Simulation summary

According to r²SCAN, monoclinic Cr3 W2 (C2/m) has a density of states within about 0.4 eV of the Fermi level of 0.644 states/eV per atom. According to r2SCAN+SOC, tetragonal Al4 Ba1 Pt4(001) surface (I4/m) (9.2 Å thin film) has a work function of 4.45 eV. According to mBEEF, monoclinic ordered Ta0.5Nb0.5S2 (P2/m) (remark: doubtful: it includes the strain energy of another functional's geometry) has an energy of mixing from TaS2 and NbS2 in the R-3m structure of -3.097 meV/atom. At the SevenNet-l3i5 (machine-learned potential) level, monoclinic N2 O3 Sc6 (C2/m) shows a bulk modulus of 165 GPa.